Calculated properties

Crystal & Space group & System & Functional & Result \\
\hline
HfN(11-20) & P63mc, #186 & film thickness 6.9 Å & DFT (PBEsol) & mean nearest-neighbour distance 2.038 Å; distance between the top and bottom atomic planes of the slab 5.132 Å; smallest interatomic separation 2.013 Å \\
antifluorite Na2S(111) & - & film thickness 15.1 Å & r2SCAN meta-GGA & mean nearest-neighbour distance 2.810 Å; distance between the top and bottom atomic planes of the slab 13.04 Å; smallest interatomic separation 2.791 Å \\
FePt2Ni(110) & Pmmm, #47 & film thickness 8.6 Å & DFT (PBEsol) & mean nearest-neighbour distance 2.582 Å; distance between the top and bottom atomic planes of the slab 6.421 Å; smallest interatomic separation 2.563 Å \\
CdHgAsI(11-20) & R3m, #160 & film thickness 8.9 Å & DFT-LDA & mean nearest-neighbour distance 2.605 Å; distance between the top and bottom atomic planes of the slab 7.504 Å; smallest interatomic separation 2.504 Å \\
Ga2AlAsSb2(11-20) & P3m1, #156 & film thickness 6.4 Å & r2SCAN meta-GGA & mean nearest-neighbour distance 2.551 Å; distance between the top and bottom atomic planes of the slab 4.917 Å; smallest interatomic separation 2.423 Å \\
ordered MnSi0.5Ge0.5(100) & P21, #4 & film thickness 9.1 Å & DFT (PBEsol) & mean nearest-neighbour distance 2.353 Å; distance between the top and bottom atomic planes of the slab 7.880 Å; smallest interatomic separation 2.309 Å \\
RbF(001) & Fm-3m, #225 & film thickness 5.5 Å & DFT-LDA & mean nearest-neighbour distance 2.654 Å; distance between the top and bottom atomic planes of the slab 2.755 Å; smallest interatomic separation 2.654 Å \\
ordered Mg0.5Zn0.5O(11-20) & P3m1, #156 & film thickness 9.8 Å & DFT (PBEsol) & mean nearest-neighbour distance 1.926 Å; distance between the top and bottom atomic planes of the slab 8.206 Å; smallest interatomic separation 1.863 Å \\
ordered Hg0.5Zn0.5Te(11-20) & R3m, #160 & film thickness 8.9 Å & DFT (PBEsol) & mean nearest-neighbour distance 2.645 Å; distance between the top and bottom atomic planes of the slab 7.498 Å; smallest interatomic separation 2.589 Å \\
Sc3Ga2N5 & C2/m & (100) surface, 3.5 Å film & DFT-LDA & mean nearest-neighbour distance 2.004 Å; distance between the top and bottom atomic planes of the slab 2.939 Å; smallest interatomic separation 1.950 Å \\
TiO2(B) & C2/m, #12 & (001)-oriented surface, film thickness 6.3 Å & DFT (PBE) & mean nearest-neighbour distance 1.867 Å; distance between the top and bottom atomic planes of the slab 4.648 Å; smallest interatomic separation 1.804 Å \\
ordered CdS0.8Se0.2(100) & Imm2, #44 & film thickness 8.3 Å & DFT (PBEsol) & mean nearest-neighbour distance 2.486 Å; distance between the top and bottom atomic planes of the slab 6.961 Å; smallest interatomic separation 2.458 Å \\
Pt2Al3(10-10) & P-3m1, #164 & film thickness 7.3 Å & DFT (PBEsol) & mean nearest-neighbour distance 2.468 Å; distance between the top and bottom atomic planes of the slab 5.829 Å; smallest interatomic separation 2.429 Å \\
CuI & P3m1 & sheet, 3 layers & r2SCAN+D3(BJ) & mean nearest-neighbour distance 2.579 Å; thickness t measured between outermost atomic centres 18.25 Å; average layer-to-layer distance 7.216 Å \\
ordered Zr0.5Ti0.5O2(100) & Pmma, #51 & film thickness 7.8 Å & DFT (PBEsol) & mean nearest-neighbour distance 1.922 Å; distance between the top and bottom atomic planes of the slab 6.478 Å; smallest interatomic separation 1.788 Å \\
Zr2SSe2Te & Pm, #6 & 2D form, layer number N = 1 & PBE+D3(BJ) & mean nearest-neighbour distance 2.653 Å; thickness t measured between outermost atomic centres 3.520 Å; lattice constant a 3.754 Å; unit cell dimension b 6.512 Å \\